compound  symmetry  system  theory  remark  result
Be2CdZn2S5  R3m  -  r²SCAN  without LO-TO splitting  highest Γ-point phonon frequency 632 cm-1
NiRh2Ta  #123  -  HSE06  -  compression modulus 274 GPa
Bi2SrO4  #12  (100) plane strained biaxially by +1.5%  r²SCAN+D3(BJ)-ATM  -  strain energy E_s 2.199 meV/atom; mean biaxial stress (tension positive) 1.274 GPa
GaTi2Hf  #47  -  PET-MAD-S 1.6 (machine-learned potential)  -  volume 17.7 Å³ per atom